First-principles data

formula	symmetry	case	theory	remark	result
HfZrO4 (HZO)	#7	nearest-neighbor V_Hf–W_Hf pair, polar orthorhombic phase, Hf and Zr in alternate (001) planes, charge -3, spin 1/2, about C1 symmetry, nucleus: Zr with 7 O at 1.94 to 2.46 Å, 3.87 Å from the atom with the most spin	HSE06	not checked against measurements	⁹¹Zr quadrupole coupling constant CQ -27.1 MHz; asymmetry parameter η 0.45
monoclinic ZrO2	P21/c	Os on Zr's site, charge 0, spin 1, about C1 symmetry, nucleus: Zr with 7 O at 2.06 to 2.33 Å, 3.36 Å from the atom with the most spin	PBEsol on HSE06 geometries	not checked against measurements	⁹¹Zr quadrupole coupling constant CQ -26.1 MHz